{"compound": "ordered Ge1.25Si1.75C", "space_group": "Pm", "system": "under 20 GPa", "method": "r²SCAN", "volume per atom [Å3/atom]": 13.6}
{"compound": "Co3In2", "space_group": "P-3m1", "method": "GGA-PBEsol", "enthalpy of formation [eV atom⁻¹]": 0.19}
{"compound": "Al5Hf3", "space_group": "Pmmm", "method": "HSE", "density of electronic states g(E) within roughly 0.2 eV on either side of the Fermi level [states/eV per atom]": 0.318}
{"compound": "Al4In2YTb", "space_group": "P4/mmm", "method": "GGA-PBEsol", "magnetization M [μB per atom]": 0.72}